Calculated properties

HSE run on 1T-HfS2 (space group P-3m1), Ta on Hf's site (remark: a charge may not be stable; this method missed its lab check on levels) finished: ZPL (h⁺ capture at q = 0) = 1.48 eV, lattice relaxation energy for hole capture by the 0 charge state = 0.32 eV, ⟨ħω⟩ (h⁺ capture, initial q = 0) = 34 meV, lower bound on the Huang–Rhys factor S for hole capture in charge state 0 = 9.4, classical activation energy for non-radiative capture of a hole by the defect with charge 0 = 1.04 eV, PL peak position for radiative hole capture by the 0 charge state = 1.16 eV
DD-RSH-CAM run on baddeleyite (zirconia), sodium interstitial (Na_i) (remark: a lower state may be missing; this method missed its lab check on levels) finished: ZPL (h⁺ capture at q = 0) = 5.71 eV, lattice relaxation energy for hole capture by the 0 charge state = 0.82 eV, ⟨ħω⟩ (h⁺ capture, initial q = 0) = 71 meV, lower bound on the Huang–Rhys factor S for hole capture in charge state 0 = 11.6, classical activation energy for non-radiative capture of a hole by the defect with charge 0 = 7.32 eV, PL peak position for radiative hole capture by the 0 charge state = 4.89 eV
r²SCAN with HSE06 band edges run on 4H-silicon carbide, iridium incorporated on the silicon sublattice (Ir_Si), site 2b, first coordination shell 4 × C, average site–C distance 1.89 Å finished: ZPL (h⁺ capture at q = 0) = 1.92 eV, lattice relaxation energy for hole capture by the 0 charge state = 0.28 eV, ⟨ħω⟩ (h⁺ capture, initial q = 0) = 84 meV, lower bound on the Huang–Rhys factor S for hole capture in charge state 0 = 3.3, classical activation energy for non-radiative capture of a hole by the defect with charge 0 = 2.38 eV, emission FWHM at room temperature for hole capture in charge state 0 = 0.38 eV
r²SCAN with HSE06 band edges run on α-aluminum fluoride, tantalum incorporated on the aluminum sublattice (Ta_Al) (remark: an unsure finite-size correction) finished: ZPL of the conduction-band-to-defect transition (initial charge state +2) = 5.78 eV, Franck–Condon relaxation energy on electron trapping by the +2 charge state = 1.58 eV, mean phonon energy ħω for electron capture at q = +2 = 87 meV, lower bound on the electron–phonon coupling strength (Huang–Rhys S) for electron capture at defect charge +2 = 18.2, classical barrier height Eb for radiationless electron capture at defect charge +2 = 2.79 eV, emission linewidth at room temperature for electron capture by the +2 charge state = 0.90 eV
HSE run on diamond (carbon), potassium interstitial (K_i) (remark: the carriers may be the host's own; a lower state may be missing; not converged with the cell's size; this method missed its lab check on levels) finished: ZPL (h⁺ capture at q = 0) = 2.70 eV, lattice relaxation energy for hole capture by the 0 charge state = 0.17 eV, ⟨ħω⟩ (h⁺ capture, initial q = 0) = 91 meV, lower bound on the Huang–Rhys factor S for hole capture in charge state 0 = 1.9, classical activation energy for non-radiative capture of a hole by the defect with charge 0 = 9.23 eV, PL peak position for radiative hole capture by the 0 charge state = 2.53 eV
DD-RSH-CAM run on indium gallium zinc oxide (space group R3m, #160), rhodium incorporated on the indium sublattice (Rh_In) finished: ZPL of the conduction-band-to-defect transition (initial charge state +1) = 2.47 eV, Franck–Condon relaxation energy on electron trapping by the +1 charge state = 0.82 eV, mean phonon energy ħω for electron capture at q = +1 = 70 meV, lower bound on the electron–phonon coupling strength (Huang–Rhys S) for electron capture at defect charge +1 = 11.6, classical barrier height Eb for radiationless electron capture at defect charge +1 = 0.83 eV, vertical emission energy for radiative electron capture by the +1 state = 1.65 eV
r²SCAN with HSE06 band edges run on hafnium silicate (space group I41/amd, #141), tin incorporated on the silicon sublattice (Sn_Si) finished: ZPL (h⁺ capture at q = -2) = 5.25 eV, lattice relaxation energy for hole capture by the -2 charge state = 1.45 eV, ⟨ħω⟩ (h⁺ capture, initial q = -2) = 59 meV, lower bound on the Huang–Rhys factor S for hole capture in charge state -2 = 24.5, classical activation energy for non-radiative capture of a hole by the defect with charge -2 = 2.48 eV, emission FWHM at room temperature for hole capture in charge state -2 = 0.77 eV
HSE run on B-Ta2O5 (space group C2/c), Cl on O's site, on the 4e site with 2 Ta neighbours at a mean 1.91 Å (remark: this method missed its lab check on levels) finished: ZPL (h⁺ capture at q = 0) = 4.54 eV, lattice relaxation energy for hole capture by the 0 charge state = 0.66 eV, ⟨ħω⟩ (h⁺ capture, initial q = 0) = 80 meV, lower bound on the Huang–Rhys factor S for hole capture in charge state 0 = 8.2, classical activation energy for non-radiative capture of a hole by the defect with charge 0 = 5.71 eV, PL peak position for radiative hole capture by the 0 charge state = 3.88 eV
DD-RSH-CAM run on tetragonal lead titanate, niobium incorporated on the titanium sublattice (Nb_Ti) (remark: this method missed its lab check on levels) finished: ZPL (h⁺ capture at q = 0) = 3.08 eV, lattice relaxation energy for hole capture by the 0 charge state = 1.02 eV, ⟨ħω⟩ (h⁺ capture, initial q = 0) = 84 meV, lower bound on the Huang–Rhys factor S for hole capture in charge state 0 = 12.1, classical activation energy for non-radiative capture of a hole by the defect with charge 0 = 1.05 eV, PL peak position for radiative hole capture by the 0 charge state = 2.07 eV
DD-RSH-CAM run on zinc telluride, nitrogen interstitial (N_i) (remark: a lower state may be missing; this method missed its lab check on levels) finished: ZPL (h⁺ capture at q = -1) = 1.42 eV, lattice relaxation energy for hole capture by the -1 charge state = 0.58 eV, ⟨ħω⟩ (h⁺ capture, initial q = -1) = 24 meV, lower bound on the Huang–Rhys factor S for hole capture in charge state -1 = 24.5, classical activation energy for non-radiative capture of a hole by the defect with charge -1 = 0.30 eV, PL peak position for radiative hole capture by the -1 charge state = 0.83 eV
DD-RSH-CAM run on MgZn7Se8 (space group F-43m, #216), zirconium incorporated on the magnesium sublattice (Zr_Mg), chemically ordered alloy finished: ZPL (h⁺ capture at q = +1) = 1.73 eV, lattice relaxation energy for hole capture by the +1 charge state = 0.33 eV, ⟨ħω⟩ (h⁺ capture, initial q = +1) = 26 meV, lower bound on the Huang–Rhys factor S for hole capture in charge state +1 = 12.6, classical activation energy for non-radiative capture of a hole by the defect with charge +1 = 1.51 eV, PL peak position for radiative hole capture by the +1 charge state = 1.41 eV
DD-RSH-CAM run on zinc-blende GeSi, potassium incorporated on the silicon sublattice (K_Si) (remark: not converged with the cell's size) finished: ZPL of the conduction-band-to-defect transition (initial charge state +1) = 0.65 eV, Franck–Condon relaxation energy on electron trapping by the +1 charge state = 0.06 eV, vertical emission energy for radiative electron capture by the +1 state = 0.59 eV, emission linewidth at room temperature for electron capture by the +1 charge state = 0.13 eV
HSE run on HZO (space group Cmmm, #65), chromium incorporated on the hafnium sublattice (Cr_Hf) (remark: this method missed its lab check on levels) finished: ZPL of the conduction-band-to-defect transition (initial charge state 0) = 4.09 eV, Franck–Condon relaxation energy on electron trapping by the 0 charge state = 1.05 eV, mean phonon energy ħω for electron capture at q = 0 = 81 meV, lower bound on the electron–phonon coupling strength (Huang–Rhys S) for electron capture at defect charge 0 = 13.0, classical barrier height Eb for radiationless electron capture at defect charge 0 = 2.21 eV, vertical emission energy for radiative electron capture by the 0 state = 3.04 eV
DD-RSH-CAM run on calcium fluoride (space group Fm-3m, #225), arsenic incorporated on the calcium sublattice (As_Ca) (remark: a charge may not be stable) finished: ZPL (h⁺ capture at q = 0) = 8.78 eV, lattice relaxation energy for hole capture by the 0 charge state = 3.23 eV, ⟨ħω⟩ (h⁺ capture, initial q = 0) = 33 meV, lower bound on the Huang–Rhys factor S for hole capture in charge state 0 = 97.1, classical activation energy for non-radiative capture of a hole by the defect with charge 0 = 2.38 eV, PL peak position for radiative hole capture by the 0 charge state = 5.55 eV
DD-RSH-CAM run on rhombohedral germanium telluride, nickel interstitial (Ni_i) (remark: a lower state may be missing; a charge may not be stable; this method missed its lab check on levels) finished: ZPL of the conduction-band-to-defect transition (initial charge state +2) = 0.36 eV, Franck–Condon relaxation energy on electron trapping by the +2 charge state = 0.16 eV, mean phonon energy ħω for electron capture at q = +2 = 16 meV, lower bound on the electron–phonon coupling strength (Huang–Rhys S) for electron capture at defect charge +2 = 9.9, classical barrier height Eb for radiationless electron capture at defect charge +2 = 0.06 eV
HSE run on YAG (YAG), nitrogen incorporated on the oxygen sublattice (N_O) (remark: not checked against measurements) finished: ZPL of the conduction-band-to-defect transition (initial charge state 0) = 3.56 eV, Franck–Condon relaxation energy on electron trapping by the 0 charge state = 1.24 eV, mean phonon energy ħω for electron capture at q = 0 = 68 meV, lower bound on the electron–phonon coupling strength (Huang–Rhys S) for electron capture at defect charge 0 = 18.2, classical barrier height Eb for radiationless electron capture at defect charge 0 = 1.09 eV, vertical emission energy for radiative electron capture by the 0 state = 2.32 eV